When the reaction GeH4(g) → GeH3* + H* (dissociative adsorption) at two neighbouring rebonded atoms at a step's foot (bare Si and bare Si) on clean Si(001)-(2×1) surface with rebonded SB step edges (4.73 nm² simulation cell) is calculated with RPBE//r²SCAN+rVV10 (remark: r2SCAN+rVV10 missed its lab check on barriers; other bonds change too; the steps were kept buckled, though a level form with spins is lower in some methods), the energy barrier measured from the adsorbed state is 0.08 eV.

We ran r²SCAN+rVV10 on the reaction [C4H9O3P]H* + MoCl5 → [C4H9O3P]MoCl4* + HCl at a full inhibitor layer of butylphosphonic acid (bound by BuPO3H2 → PC4H10O3* + ½ H2; 5.6 per nm²), less one molecule per cell, on clean TiN(100) (1.78 nm² periodic slab model) (remark: not checked against measurements; an unconfirmed saddle; the adsorbed precursor is ionized, so this holds only at about one per cell) and found that its reaction barrier from the adsorbed state is 1.05 eV.

We ran RPBE//r²SCAN+rVV10 on the reaction O-Hf(C5H5)(NMe2)2* + NH2 → O-Hf(C5H5)(NMe2)(NMeCH2)* + NH3 (hydrogen abstraction by a radical; following O-H* + HfCp(NMe2)3 → O-Hf(C5H5)(NMe2)2* + HNMe2; the grafted Hf is bonded to one O of the surface) on α-cristobalite SiO2(101) with 4.9 single silanols per nm² (1.63 nm² cell) (remark: not checked against measurements; depends on whether the radical takes a hydrogen bond) and found that its energy barrier measured from the adsorbed state is -0.02 eV, its transition-state energy relative to the separated reactants is 0.01 eV, its activation energy of the reverse reaction starting from the adsorbed products is 0.77 eV and its energetic span δE, max(Ej − Ei) with state j after state i, desorption included is 0.02 eV.

We ran optB88-vdW//r²SCAN+rVV10 on the reaction BuSH → SH* + C4H9* (BuSH = butanethiol) on Co(0001), with a full layer of H in fcc hollows (0.84 nm² cell) (remark: r2SCAN+rVV10 missed its lab check on barriers) and found that its reaction barrier from the adsorbed state is 1.97 eV and its transition-state energy relative to the separated reactants is 1.29 eV.

We ran r²SCAN+rVV10 on the etch step *Hf + *NH2 + HI(g) → *Hf-I + NH3(g) (HI turning NH2 into NH3) on aminated monoclinic HfO₂(001) with 3.8 nm⁻² of bridging NH₂ and 3.8 nm⁻² of bridging OH (in-plane supercell area: 1.06 nm2) (remark: not checked against measurements; no saddle was found; the surface is metastable, as it has a lower form) and found that its transition-state energy relative to the initial state of the path is 0.00 eV.

We ran ωB97M-V//r²SCAN+rVV10 with a CCSD(T) cluster correction on the reaction N-H* + N-SiCl3* → (N)2SiCl2* + HCl (later ligand exchange; following N-H* + SiCl4 → N-SiCl3* + HCl; the grafted Si is bonded to one NH of the surface) on β-Si₃N₄ (0001) surface with NH₂ and NH densities of 6.0 and 6.0 nm⁻², respectively (1.50 nm² simulation cell) (remark: r2SCAN+rVV10 missed its lab check on barriers) and found that its forward reaction barrier, Ea,fwd is 2.16 eV and its activation energy of the reverse reaction starting from the adsorbed products is 1.77 eV.

We ran RPBE//r²SCAN+rVV10 on the etch step CHF3(g) → CF2 (near the surface, with no covalent bond to it) + F (on 1 Al) + H (on 1 O) (CHF3 breaking its C-F bond) on α-Al₂O₃ (0001), clean surface (in-plane supercell area: 1.37 nm2) (remark: not checked against measurements) and found that its energy barrier from the adsorbed state is 0.54 eV, its transition-state energy relative to the separated reactants is 0.36 eV and its activation energy of the reverse reaction is 0.10 eV.

When the reaction AsH3(g) → AsH2* + H* (dissociative adsorption) at the two atoms of one dimer (bare Ge and bare Ge) on otherwise H-covered Si(001)-2×1 (2.36 nm² cell) is calculated with rev-vdW-DF2//r²SCAN+rVV10 (remark: r2SCAN+rVV10 missed its lab check on barriers), the energy barrier measured from the adsorbed state is 0.64 eV, the transition-state energy relative to the separated reactants is 0.00 eV and the activation energy of the reverse reaction is 1.72 eV.